Ti4Ir2Si3Ge (Immm) | HSE12+SOC | mean density of states in a window of roughly ±0.4 eV centred on EF: 0.258 states/eV per atom
HfZr2Zn3 (P4/mmm) | DFT (LDA) | mean density of states in a window of roughly ±0.4 eV centred on EF: 0.509 states/eV per atom
In3N2Sb (P31m), uniaxial strain ∥ [0001]: +2% | SCAN | mean density of states in a window of roughly ±0.4 eV centred on EF: 0.215 states/eV per atom
AlIn5P3Sb3 (Amm2), uniaxial strain ∥ [010]: +2.4% | r2SCAN+rVV10 | mean density of states in a window of roughly ±0.4 eV centred on EF: 0.348 states/eV per atom
Ni7Co2Fe3 (C2), under biaxial strain of -1% in the (001) plane | mBEEF | mean density of states in a window of roughly ±0.4 eV centred on EF: 0.516 states/eV per atom | DOS spin polarization near EF: -47.26 % | largest local magnetic moment (spin contribution): 3.042 Bohr magnetons
Sb3Ga3N5As (P3m1) | r2SCAN+D3(BJ) | mean density of states in a window of roughly ±0.4 eV centred on EF: 0.209 states/eV per atom
SrAl6Zn4 (P-6m2) | DFT (LDA) (remark: doubtful) | mean density of states in a window of roughly ±0.4 eV centred on EF: 0.370 states/eV per atom
Mo5CrTa6 (Immm), under biaxial strain of +3% in the (010) plane | DFT-r2SCAN | mean density of states in a window of roughly ±0.4 eV centred on EF: 0.818 states/eV per atom | strain-induced change in total energy: 35.34 meV/atom | mean in-plane stress (negative in compression): 11.15 GPa
Ga3Ru8V4Si (Pmmm), uniaxial strain ∥ [010]: -3% | AM05 | mean density of states in a window of roughly ±0.4 eV centred on EF: 0.553 states/eV per atom
Sc2Hf2Pd9Pt3 (Cm) | DFT-r2SCAN | mean density of states in a window of roughly ±0.4 eV centred on EF: 0.463 states/eV per atom | relative energy E_rel (reference: I4/mmm ordering): 1.901 meV/atom
Pd2Mo (Fmmm), lattice fixed to that of CrPd2 | AM05 | mean density of states in a window of roughly ±0.4 eV centred on EF: 0.709 states/eV per atom
La8Sb3As2S3 (C2/m), -0.5% uniaxial strain along [001] | DFT-HSE06 | mean density of states in a window of roughly ±0.4 eV centred on EF: 0.300 states/eV per atom | strain-induced change in total energy: 0.206 meV/atom | uniaxial tensile stress (negative in compression): -0.430 GPa
SiSb4Se7 (P-3m1), lattice fixed to that of SiSb4Te7 | DFT (LDA) | mean density of states in a window of roughly ±0.4 eV centred on EF: 0.363 states/eV per atom
Pt3VSe4Te4 (P3m1), ferromagnetic | DFT-r2SCAN | mean density of states in a window of roughly ±0.4 eV centred on EF: 0.398 states/eV per atom | DOS spin polarization near EF: 40.90 % | largest local magnetic moment (spin contribution): 1.869 Bohr magnetons
Nb3AlN2 (P63/mmc), -3% biaxial strain in the (0001) plane, other dimensions held | DFT-HSE06 | mean density of states in a window of roughly ±0.4 eV centred on EF: 0.518 states/eV per atom | strain-induced change in total energy: 37.02 meV/atom | mean in-plane stress (negative in compression): -14.77 GPa
Mo2PdNiSi2 (F-43m) | DFT-r2SCAN | mean density of states in a window of roughly ±0.4 eV centred on EF: 0.660 states/eV per atom | DOS spin polarization near EF: 48.33 % | largest local magnetic moment (spin contribution): 1.566 Bohr magnetons
Al3Ga5N5As3 (Pm) | r2SCAN-L | mean density of states in a window of roughly ±0.4 eV centred on EF: 0.199 states/eV per atom
AlNiCeSi3 (Cmcm) | optB88-vdW+SOC | mean density of states in a window of roughly ±0.4 eV centred on EF: 0.890 states/eV per atom
Ni2La3CaSi2 (P1), lattice fixed to that of CaLa3Pt2Si2 | DFT-HSE06 | mean density of states in a window of roughly ±0.4 eV centred on EF: 0.640 states/eV per atom
CuMnZr2 (Immm), under biaxial strain of -1.5% in the (001) plane | optB88-vdW | mean density of states in a window of roughly ±0.4 eV centred on EF: 0.870 states/eV per atom
Pb3SnZn2Rh8Fe2 (I4/mmm) | HSE12s (remark: doubtful: the run may have ended in a false, metastable or unconverged electronic or spin state) | mean density of states in a window of roughly ±0.4 eV centred on EF: 0.296 states/eV per atom | DOS spin polarization near EF: -28.50 % | largest local magnetic moment (spin contribution): 3.819 Bohr magnetons
Lu8AsP3Sb4 (I4/mmm), lattice fixed to that of Sc8AsP3Sb4 | DFT-PBEsol | mean density of states in a window of roughly ±0.4 eV centred on EF: 0.143 states/eV per atom
RhRu5 (C2/m), under biaxial strain of -2.4% in the (001) plane | DFT-PBEsol | mean density of states in a window of roughly ±0.4 eV centred on EF: 0.825 states/eV per atom | strain-induced change in total energy: 33.62 meV/atom | mean in-plane stress (negative in compression): -17.60 GPa
Pb3Ge12Si (R3m) | DFT-r2SCAN | mean density of states in a window of roughly ±0.4 eV centred on EF: 0.097 states/eV per atom